Computed values

| formula | symmetry | case | method | calculated band gap Eg [eV] |
|---|---|---|---|---|
| (0 1 0)-oriented Co2PtNi3 surface | Amm2, No. 38 | 6.4 Å thick | DFT-HSE06 | 0.00 |
| (1 1 0)-oriented Ni4CuSn surface | C2/m, No. 12 | 13.0 Å thick | BEEF-vdW | 0.00 |
| LaNi4In6 | I-42m | (001) surface, 14.2 Å film | DFT-HSE06 | 0.00 |
| LaPdCuSn2 | P4/nmm | - | DFT-r2SCAN | 0.00 |
| (11-20)-oriented BaBePH surface | P3m1, No. 156 | 6.0 Å thick | HISS | 2.04 |
| (0 0 1)-oriented LiLaGe2 surface | Pnma, No. 62 | 5.4 Å thick | DFT-HSE06 | 0.38 |
| ZrTi2Ni9 | R-3m | (0001) surface, 12.5 Å film | DFT-HSE06 | 0.00 |
| Ba2Cu3BiO6 | P4/mmm, No. 123 | - | DFT-HSE06 | 0.00 |
| TiZn3 | P6_3/mmc, No. 194 | - | DFT-HSE06 | 0.00 |
| RbK2ReO4 | I-4 | - | revPBE0 | 4.01 |
| NaLuO2 | R-3m | - | DFT-HSE06 | 5.60 |
| Ti2NbC | - | (100) thin film, around 10 Å in thickness, indices relative to the ordered structure's axes, outermost Ti exchanged for Al | DFT-HSE06 | 0.00 |